aq. Br2 oxidation of Zn(OH)(H2O)2-SeH (Zn-Se bond, ZnSe cluster model), 3 further explicit waters, etchant at 1 mol/L, an alternative to the lowest path found, multistep oxidation / ωB97M-V/SMD//B3LYP-D4 (remark: this method missed its lab check; rough, as a constrained structure stands in for a saddle; the vibrations don't confirm a saddle; the metal has fewer neighbors than in many solids, so may react far more easily than its film; the metal may hold too few waters; ωB97M-V's barriers on metals are below measured ones) / Gibbs energy barrier at 25 °C (largest rise from the reactants or any minimum reached first) 12.3 kJ/mol
zinc-blende SiGe in F-43m, Mn on Si's site, an ordered alloy, charge +1, spin 1, about Td symmetry, nucleus: Si with 4 Ge at 2.40 Å, 5.55 Å from the atom with the most spin, mean of 6 alike / r2SCAN on HSE06 geometries (remark: may be spin-contaminated) / net spin on the atom (in its Voronoi cell) -0.001 electrons